| Formula | Symmetry | Method | Magnetic moment [μ_B/atom] |
|---|---|---|---|
| thallous fluoride-I | - | r2SCAN | 0.00 |
| CuGaGe2P4 | Pc | r2SCAN | 0.00 |
| CdLiZn | P3m1 | r2SCAN | 0.00 |
| Ni2Zn3 | P2_1/m | r2SCAN | 0.00 |
| Au2CdPd | P4/mmm | r2SCAN | 0.00 |
| H6K2Ni | Fm-3m | r2SCAN+rVV10 | 0.00 |
| KLiO2Zn | C2/m | r2SCAN | 0.00 |
| NaPb2S4Sb | Fmm2 | r2SCAN | 0.00 |
| TaO2 | P-421m | r2SCAN+rVV10 | 0.00 |
| B2Pd3Sr | P6/mmm | PBEsol | 0.00 |
| Bi4O12SnTi2 | R3 | r2SCAN | 0.00 |
| Ag2SbTl | P-6m2 | r2SCAN | 0.00 |